DFT results

## aqueous reaction in which HF breaks the Ge-Ge bond of the Ge model cluster GeH2(GeH3)-GeH3, 4 more waters included explicitly, 1 mol dm⁻³ etchant, proceeds directly with no adduct
ωB97M-V/SMD//B3LYP-D4 results
remark: this method missed its lab check
Eel(reactant complex) − Eel(separated reactants): -29.4 kJ mol⁻¹
E_elec(PC) rel. to isolated reactants: -15.4 kJ mol⁻¹

## Ti-N scission by HCl at an oxidized Ti nitride surface (aqueous, cluster model Ti(OH)3-NHTi(OH)3), 3 additional explicit water molecules, 1 M preassociated etchant, incoming ligand binds to the metal first
ωB97M-V/SMD//B3LYP-D4 results
remark: this method missed its lab check; includes the metal's uptake of water; the metal may hold too few waters; forms with a further bridge, which can be much lower, were left out
Eel(reactant complex) − Eel(separated reactants): -142.1 kJ mol⁻¹
electronic energy of the intermediate (bond intact, new non-water ligand on the metal) relative to separated reactants: -138.4 kJ mol⁻¹

## the aqueous cleavage of the Si-H bond of Si(OH)-H on an edge of a ten-atom cage cut from silicon and capped with H, as on a (100) face (a cluster model of silicon) by OH⁻ with N(CH3)4⁺, 3 further explicit waters, etchant at 1 mol/L, its parts already together, associative path
ωB97M-V/SMD//B3LYP-D4 results
remark: this method missed its lab check
Eel(reactant complex) − Eel(separated reactants): -101.8 kJ mol⁻¹
relative electronic energy of TS1 (Si–O bond forming, separated reactants = 0): -45.8 kJ mol⁻¹
E_elec rel. to isolated reactants (INT, adduct): -84.8 kJ mol⁻¹
Eel(TS2, Si–H breaking and H transfer) − Eel(separated reactants): -35.2 kJ mol⁻¹
E_elec(PC) rel. to isolated reactants: -142.7 kJ mol⁻¹

## Ge–H bond of the SiGe model cluster GeH(SiH3)2–H oxidized by aqueous H2O2 in the presence of HF, one-step oxidation mechanism, with 3 additional explicit waters, etchant as a preformed complex at 1 M
ωB97M-V/SMD//B3LYP-D4 results
remark: this method missed its lab check
Eel(reactant complex) − Eel(separated reactants): -22.6 kJ mol⁻¹
E_elec(PC) rel. to isolated reactants: -386.7 kJ mol⁻¹

## HF2⁻ attack on a Ge(OH)F2-SiH3 cluster representing SiGe with Ge–Si bond rupture in aqueous medium, 3 additional explicit H₂O, etchant at 1 mol L⁻¹, associative reaction path
ωB97M-V/SMD//B3LYP-D4 results
remark: this method missed its lab check
Eel(reactant complex) − Eel(separated reactants): -46.7 kJ mol⁻¹
relative electronic energy of the first intermediate (adduct, separated reactants = 0): -70.0 kJ mol⁻¹
Eel(TS2) − Eel(separated reactants) for Ge-F bond formation and H transfer: -38.0 kJ mol⁻¹
relative electronic energy of the second intermediate (adduct, separated reactants set to zero): -39.8 kJ mol⁻¹
ΔE‡_elec (separated reactants → TS3, Ge–Si bond rupture with H transfer): 87.3 kJ mol⁻¹
E_elec(PC) rel. to isolated reactants: -91.3 kJ mol⁻¹

## the aqueous cleavage of the In-N bond of In(NH2)2(NH3)-NHIn(NH2)2(NH3) (a cluster model of InN) by HF2⁻, 3 further explicit waters, etchant at 1 mol/L, a path on which the metal first binds the new group
ωB97M-V/SMD//B3LYP-D4 results
remark: this method missed its lab check; includes the metal's uptake of water; the metal may hold too few waters; forms with a further bridge, which can be much lower, were left out
Eel(reactant complex) − Eel(separated reactants): -280.5 kJ mol⁻¹
relative electronic energy of TS1 (In–F bond forming, separated reactants = 0): -265.9 kJ mol⁻¹
electronic energy of the intermediate (bond intact, new non-water ligand on the metal) relative to separated reactants: -284.8 kJ mol⁻¹
ΔE_elec of the In–N bond-breaking transition state TS2 vs. separated reactants: -230.1 kJ mol⁻¹
E_elec(PC) rel. to isolated reactants: -263.1 kJ mol⁻¹

## aqueous oxidation of the Si-Si bond of SiH(NH2)2-SiH3 (a cluster model of silicon-rich nitride) by peracetic acid, stepwise oxidative pathway, 1 M etchant, 3 added explicit waters
ωB97M-V/SMD//B3LYP-D4 results
remark: this method missed its lab check
Eel(reactant complex) − Eel(separated reactants): -37.4 kJ mol⁻¹
relative electronic energy of TS1 (Si–O bond forming, separated reactants = 0): -37.6 kJ mol⁻¹
E_elec rel. to isolated reactants (INT, adduct): -85.5 kJ mol⁻¹
electronic energy of the second transition state relative to the separated reactants (2 Si-O bonds form, Si-Si breaks and O-O breaks): -56.5 kJ/mol
E_elec(PC) rel. to isolated reactants: -670.5 kJ mol⁻¹

## the aqueous cleavage of the Ge-Si bond of Ge(SiH3)3-SiH3 (a cluster model of SiGe) by F⁻ with NH4⁺, 3 further explicit waters, etchant at 1 mol/L, its parts already together, direct path with no adduct
ωB97M-V/SMD//B3LYP-D4 results
remark: this method missed its lab check
Eel(reactant complex) − Eel(separated reactants): -25.5 kJ mol⁻¹
electronic energy of the first transition state relative to the separated reactants (Ge-F forms, Ge-O forms and Ge-Si breaks): 137.1 kJ/mol
electronic energy of the post-cleavage intermediate (new group on the central atom) minus the sum of the electronic energies of the isolated reactants: 127.7 kJ mol⁻¹
electronic energy of the second saddle point (H transfer) relative to the separated-reactant asymptote: 154.0 kJ mol⁻¹
E_elec(PC) rel. to isolated reactants: 16.7 kJ mol⁻¹

## aqueous-phase oxidation by the ClO⁻ anion of the Si-Si bond in SiH(OH)-Si on a silicon (100) surface modeled by an edge of a ten-atom silicon cage with H termination, stepwise oxidative pathway, 1 M etchant, 3 added explicit waters
ωB97M-V/SMD//B3LYP-D4 results
remark: this method missed its lab check
Eel(reactant complex) − Eel(separated reactants): -54.4 kJ mol⁻¹
relative electronic energy of TS1 (Si–O bond forming, separated reactants = 0): -37.7 kJ mol⁻¹
E_elec rel. to isolated reactants (INT, adduct): -57.5 kJ mol⁻¹
electronic energy of the second transition state relative to the separated reactants (Si-O forms, Si-Si breaks and O-Cl breaks): -38.3 kJ/mol
E_elec(PC) rel. to isolated reactants: -542.0 kJ mol⁻¹

## Si–N bond cleavage in Si(CH3)(NH2)2-NHSiH3 (SiCN cluster model) by HF with H3PO4 in aqueous solution, extra explicit H2O: 3, etchant: 1 mol/L, preassociated, mechanism: associative
ωB97M-V/SMD//B3LYP-D4 results
remark: this method missed its lab check
Eel(reactant complex) − Eel(separated reactants): -94.3 kJ mol⁻¹
relative electronic energy of TS1 (Si–F bond forming, separated reactants = 0): -92.0 kJ mol⁻¹
relative electronic energy of the first intermediate (adduct, separated reactants = 0): -155.8 kJ mol⁻¹
electronic energy of the second saddle point (H transfer) relative to the separated-reactant asymptote: -119.5 kJ mol⁻¹
relative electronic energy of the second intermediate (adduct, separated reactants set to zero): -120.3 kJ mol⁻¹
relative electronic energy of TS3 (Si-O bond formation with one H transfer) vs. separated reactants: -114.1 kJ mol⁻¹

## the aqueous cleavage of the Si-Si bond of Si(OH)3-SiH2SiH3 (a cluster model of silicon) by HF, 3 further explicit waters, etchant at 1 mol/L, associative path
ωB97M-V/SMD//B3LYP-D4 results
remark: this method missed its lab check
Eel(reactant complex) − Eel(separated reactants): -34.6 kJ mol⁻¹
relative electronic energy of TS1 (Si–F bond forming, separated reactants = 0): -11.5 kJ mol⁻¹
relative electronic energy of the first intermediate (adduct, separated reactants = 0): -34.4 kJ mol⁻¹
electronic energy of transition state 2, where the silicon–silicon bond breaks, relative to infinitely separated reactants: 8.9 kJ mol⁻¹
electronic energy of the second intermediate (bond cleaved, new group on the central atom) relative to the separated reactants: -9.4 kJ mol⁻¹
electronic energy of the third transition state (2 hydrogen transfers) with respect to the isolated reactants: 3.5 kJ mol⁻¹

## Si–N bond cleavage by aqueous OH⁻ in the silicon nitride cluster model Si(OH)3-NH2, 6 additional explicit H₂O, etchant at 1 mol L⁻¹, associative reaction path
ωB97M-V/SMD//B3LYP-D4 results
remark: this method missed its lab check
Eel(reactant complex) − Eel(separated reactants): -88.0 kJ mol⁻¹
TS1 electronic energy relative to infinitely separated reactants (Si-O bond forming, 2 H transfers): -34.9 kJ mol⁻¹
E_elec rel. to isolated reactants (INT, adduct): -86.6 kJ mol⁻¹
ΔE_elec of the Si–N bond-breaking transition state TS2 vs. separated reactants: -75.5 kJ mol⁻¹
E_elec(PC) rel. to isolated reactants: -132.8 kJ mol⁻¹

## aqueous cleavage of the Si-Sb bond of SiH2(OH)-SbH2 (a cluster model of antimony-doped silicon) by OH⁻ with N(CH3)4⁺, extra explicit H2O: 3, etchant: 1 mol/L, preassociated, pathway: direct, no adduct
ωB97M-V/SMD//B3LYP-D4 results
remark: this method missed its lab check
Eel(reactant complex) − Eel(separated reactants): -78.8 kJ mol⁻¹
electronic energy of the first transition state relative to the separated reactants (Si-O forms, Si-Sb breaks and 2 H transfers): -20.8 kJ/mol
electronic energy of the post-cleavage intermediate (new group on the central atom) minus the sum of the electronic energies of the isolated reactants: -114.6 kJ mol⁻¹
electronic energy of the second saddle point (H transfer) relative to the separated-reactant asymptote: -80.2 kJ mol⁻¹
E_elec(PC) rel. to isolated reactants: -137.3 kJ mol⁻¹

## H3O⁺-mediated Si–N bond hydrolysis in SiF3–N(CH3)2 (SiCN cluster model) in aqueous solution, 3 additional explicit H₂O, etchant at 1 mol L⁻¹, associative reaction path
ωB97M-V/SMD//B3LYP-D4 results
remark: this method missed its lab check
Eel(reactant complex) − Eel(separated reactants): -24.5 kJ mol⁻¹
Eel(TS1) − Eel(separated reactants) for Si–O bond formation with H transfer: -20.4 kJ mol⁻¹
E_elec rel. to isolated reactants (INT, adduct): -117.0 kJ mol⁻¹
electronic energy of the second transition state (Si–N bond breaking with hydrogen transfer) with respect to the isolated reactants: -50.8 kJ mol⁻¹
E_elec(PC) rel. to isolated reactants: -164.4 kJ mol⁻¹

## GeH2(GeH3)-GeH3 + H2O2 reaction in water (Ge–Ge bond oxidation, Ge cluster model), etchant 1 mol dm⁻³, 1 additional explicit solvent water, single-step oxidation
ωB97M-V/SMD//B3LYP-D4 results
remark: this method missed its lab check
Eel(reactant complex) − Eel(separated reactants): -21.2 kJ mol⁻¹
electronic energy of the transition state relative to the separated reactants (2 Ge-O bonds form, Ge-Ge breaks and O-O breaks): 132.7 kJ/mol
E_elec(PC) rel. to isolated reactants: -375.1 kJ mol⁻¹